{"formula": "amorphous SiO2 with 4.1 OH per nm²", "case": "reaction Ru(tmm)(CO)3 → Ru(tmm)(CO)2* + CO (Ru(tmm)(CO)3 = tricarbonyl(trimethylenemethane)ruthenium) at a full inhibitor layer of HCOOH (bound by HCOOH + OH* → CHO2* + H2O; 4.1 per nm²), less one molecule per cell,, 1.45 nm² cell", "xc": "r2SCAN+rVV10", "remark": "one patch of a glass that a learned potential made; the slab has a lower form", "Ru–O distance between the reacting atoms in the transition state [Å]": 2.75, "Ru–C distance between the reacting atoms in the transition state [Å]": 2.95}
{"formula": "O-terminated TiN(111) with 1 ML O on the sites of the next N layer and H on 1/3 of the O atoms", "case": "reaction [C5H13O2Si]* + Ru(tmm)(CO)3 → [C5H13O2Si]Ru(tmm)(CO)2* + CO (Ru(tmm)(CO)3 = tricarbonyl(trimethylenemethane)ruthenium) at a full inhibitor layer of trimethoxy(propyl)silane (bound by Si(nPr)(OMe)3 + H* → SiC5H13O2* + CH4O; 1.8 per nm²), lateral cell area: 1.62 nm²", "xc": "r2SCAN+rVV10", "Ru–O distance between the reacting atoms in the transition state [Å]": 2.91, "Ru–C distance between the reacting atoms in the transition state [Å]": 2.92}